Simulation summary

| Crystal | Space group | Case | Theory | Result |
|---|---|---|---|---|
| Nb2NiPt | P2/m, #10 | 2 + 2 superlattice | r²SCAN | average distance from Pt to its 12 nearest neighbors 2.804 Å; average distance from Ni to its 12 nearest neighbors 2.747 Å |
| WPtRhCo | Pma2 | 2 + 2 superlattice | r²SCAN | average distance from Pt to its 12 nearest neighbors 2.709 Å |